the reaction CH3Br* → CH3* + Br* on Al-terminated Al3Ti(110) | optB88-vdW//rev-vdW-DF2 (remark: not checked against measurements) | ΔE of reaction with adsorbates at infinite separation: -1.47 eV
clean Mo(110) single-crystal surface, ordered monolayer of the alkyne C6H10 (R-C≡CH → RCC* + ½ H2, R = butyl) | r²SCAN+rVV10 on rev-vdW-DF2 geometries (remark: not checked against measurements; a small difference, which magnifies errors) | energy change per molecule added on taking the packing density from 3.58 to 4.09 per nm² (negative if energy is released): -3.0 eV | energy change per molecule added on taking the packing density from 4.09 to 4.77 per nm² (negative if energy is released): -3.8 eV
gas-phase reaction AlCl2(StBu) → AlCl2(SH) + Me2C=CH2 | transition-state theory on ωB97M-V//PBE0-D3(BJ) (remark: not checked against measurements) | log10 of the first-order rate coefficient at the high-pressure limit, in s⁻¹, at 200 °C: -7.6 | log10 of the first-order rate coefficient at the high-pressure limit, in s⁻¹, at 300 °C: -3.7 | log10 of the first-order rate coefficient at the high-pressure limit, in s⁻¹, at 400 °C: -1.0
interstitial H in amorphous In-Ga-Zn-O with an In:Ga:Zn atomic ratio of 2:1:2, q = +1, hydroxyl site: O coordinated by In (2.07 Å), In (2.17 Å), next O 1.86 Å away from H | r2SCAN (remark: a learned potential made the glass; this method's wavenumbers just missed their lab check) | harmonic O-H stretching frequency: 3439 cm⁻¹ | r(O–H): 0.979 Å | QTAIM charge of H: 0.60 e
the gas-phase dissociative ionization e⁻ + BMe(NEtMe) → B(NEtMe)⁺ + CH3 + 2 e⁻ | CCSD(T)//ωB97X-D3(BJ) (remark: not checked against measurements) | thermodynamic threshold (T = 0 K): 10.96 eV
HCOOH* dissociation into HCO* and OH* on Rh(111) with 6.0 preadsorbed CO per nm², in-plane cell area 1.01 nm² | RPBE//rev-vdW-DF2 (remark: not checked against measurements) | ΔE of reaction with adsorbates at infinite separation: 0.61 eV
the reaction Ti(NH)F3* → Ti(NH)F2* + F* on N/Ti-terminated TiN(100) | harmonic transition-state theory on RPBE//rev-vdW-DF2 | 200 °C forward rate constant, log10(k/s⁻¹): -0.5 | 300 °C forward rate constant, log10(k/s⁻¹): 2.0 | 400 °C forward rate constant, log10(k/s⁻¹): 3.8 | log10 of the reverse rate constant in s⁻¹ at 300 °C, per site at unit coverages: 4.5
clean (110) facet of W, Mo(C6H6)2 adsorbed on a full inhibitor layer of bis(dimethylamino)dimethylsilane (bound by SiMe2(NMe2)2 → SiC4H12N* + C2H6N*; 1.3 per nm²), A = 1.48 nm² per cell | r²SCAN+rVV10 | interatomic distance of the closest molecule–inhibitor hydrogen–hydrogen pair: 2.14 Å | height of the precursor Mo atom above the topmost heavy atom of the undisturbed layer: 2.9 Å | q_Bader of the adsorbed molecule: 0.04 e
nitrogen vacancy near the Si4O5N2/Si(001) interface, interface 1, depth 2.1 Å into a-Si4O5N2, 3 silicon neighbors | HSE06 (remark: one site in one model; the defect moves or rebonds away from this site; not converged with the cell's size; this method missed its lab check) | (+1/0) charge transition level above the Si VBM: 0.69 eV | (+1/0) charge transition level below the CBM of Si: 0.43 eV | +1/0 CTL referenced to the VBM of amorphous Si4O5N2: 3.12 eV | (+1/0) charge transition level below the CBM of amorphous Si4O5N2: 2.88 eV
amorphous HfO2 surface with an OH density of 6.7 nm⁻², methoxo(methyl)bis(methylcyclopentadienyl)hafnium adsorbed, A = 1.19 nm² per cell | HSE06-D3(BJ)//r²SCAN+rVV10 (remark: not checked against measurements; one patch of a glass that a learned potential made) | E_ads of the molecule (negative = bound): -1.86 eV
scandium trialuminide [Pm-3m], self-supporting film (orientation (100), thickness 0.61 nm), conduction along [011] at 300 K, ordered array of 6 nitrogen adatoms per nm² on the upper face of 3 atomic layers ending in aluminum on both sides | RPBE on rescaled r²SCAN geometries (remark: not checked against measurements) | ballistic conductance per unit width for a Fermi level shift of -0.2 eV: 4.46 G₀/nm | ballistic conductance per unit width for a Fermi level shift of -0.1 eV: 3.42 G₀/nm | ballistic conductance per unit width for a Fermi level shift of +0.1 eV: 2.65 G₀/nm | ballistic conductance per unit width for a Fermi level shift of +0.2 eV: 2.90 G₀/nm
one Mg atom on free-standing graphene with a divacancy rebuilt as three pentagons and three heptagons | RPBE on r²SCAN+rVV10 geometries (remark: the same calculation in r2SCAN+rVV10 missed its lab check) | adsorption energy at the most stable site, relative to the isolated atom (positive = bound): 0.32 eV | transition-state energy for penetration relative to the free atom: 5.98 eV | energy at the most stable site relative to an adatom on the pristine sheet: -0.37 eV | energy at the top of the pass-through path measured from the adatom state on the pristine monolayer: 5.93 eV
otherwise clean Si(001)-2×1, with one Sb atom in the nearest like top site that isn't bonded to the site, reaction H* + H* → H2(g) (recombinative desorption) at the two atoms of one dimer (Si-H and Si-H), 2.36 nm² cell | rev-vdW-DF2//r²SCAN+rVV10 (remark: r2SCAN+rVV10 missed its lab check on barriers) | forward activation energy: 2.42 eV | energy barrier of the reverse surface reaction, from adsorbed products: 0.61 eV
near-interfacial V_O in an amorphous HfO2/In3GaZn2O8 bilayer, both layers amorphous, d = 2.5 Å from interface 1 into a-In3GaZn2O8, first shell 3 In / 1 Zn | r2SCAN (remark: one site in one model; one charge is only metastable; the glass itself may hold the carrier; a lower structure may be missing; the same calculation in HSE06 missed its lab check) | +2/+1 CTL referenced to the VBM of amorphous In3GaZn2O8: 1.53 eV | +2/0 CTL referenced to the VBM of amorphous In3GaZn2O8: 1.41 eV
indium gallium zinc oxide [P2/m], W_Ga defect, Ga and Zn ordered in rows, charge +3, atom: Ga with 4 O at 1.83 to 1.93 Å, 3.3 Å from the defect | r²SCAN ΔSCF (remark: such values missed their lab check, which had only other elements) | Ga 2p core-electron binding energy shift (ΔCEBE) relative to the pristine lattice: 1.27 eV | Ga 2p BE shift due to initial-state effects, relative to the perfect lattice: 1.31 eV | final-state contribution to the Ga 2p core-level shift relative to the perfect crystal: -0.04 eV
the gas-phase ion-pair formation e⁻ + IrBr(CO)2 → IrBr(CO)⁻ + CO⁺ + e⁻ | r²SCAN-D4//ωB97X-D3(BJ) (remark: not checked against measurements) | thermodynamic threshold (T = 0 K): 13.46 eV